Computed values

With PW91, we obtain for the (010) surface of ZrNb2 (Fmmm) (14.8 Å film) (remark: doubtful: it includes the strain energy of another functional's geometry) a surface energy of 1.69 J/m².